Calculated properties

Formula, Space group, System, Functional, Remark, Result
ordered AgTa0.5Nb0.5O3, P4/m, -, PBE, -, electron effective mass 0.41 m_e
RbNbO3, P4mm, -, PBEsol, "doubtful: the cells may differ in a second way, such as a distortion that only some of them made, so their differences needn't come from the stated change", density 4.722 g/cm³; mean distance to the nearest neighbour 2.078 Å; lattice constant a 3.828 Å; lattice constant c 5.432 Å; mean distance from the Rb site to its 12 nearest neighbours 3.184 Å
Al2SnWO8, Cm, -, PET-MAD-S 1.6 (machine-learned potential), -, volume 11.8 Å³/atom
ordered BaHg0.5Cd0.5O2, P4/mmm, -, optB88-vdW, doubtful: it includes the strain energy of another functional's geometry, formation energy -1.99 eV/atom
ordered AlP0.5As0.5, R3m, +1.2% biaxial strain in the (0001) plane, PBE, -, static dielectric constant 11.1
Li6FeCl8, Fm-3m, -, LDA, -, largest spin moment on one atom 3.411 μB
tetragonal BaFe2As2, I4/mmm, +1.2% biaxial strain in the (001) plane, r²SCAN, -, density of states within about 0.2 eV of the Fermi level 0.579 states/eV per atom
TiCu2Al, P4mm, -, PBE, -, lattice constant a 2.939 Å; lattice constant c 6.457 Å; density 6.011 g/cm³; mean distance to the nearest neighbour 2.566 Å